{"compound": "amorphous SiO2 surface bearing 4.1 OH per square nanometre", "system": "etch step (*O)2SiF2 + HF(g) + HF(g) → (*O)SiF3 + *OH + HF(g) (HF breaking the Si-O back bond, with a second HF as the proton's relay; once the site has reacted with 1 HF), one Si at the site coordinated before the step to F at 1.57 and 1.57 Å and O at 1.61 and 1.61 Å, 1.45 nm² simulation cell", "method": "r2SCAN+rVV10", "remark": "one patch of a glass that a learned potential made; one site of one small amorphous model; the surface is metastable, as it has a lower form", "Si-F separation at the saddle point (bond formed in the reaction) [Å]": 1.91, "F-H separation at the saddle point (bond formed in the reaction) [Å]": 1.14, "O-H separation at the saddle point (bond formed in the reaction) [Å]": 1.18, "r‡(F-H), shorter of two cleaved bonds [Å]": 1.15, "F–H distance at the saddle point, longer of two bonds broken by the reaction [Å]": 1.18, "interatomic Si-O distance in the activated complex (bond cleaved by the reaction) [Å]": 1.75}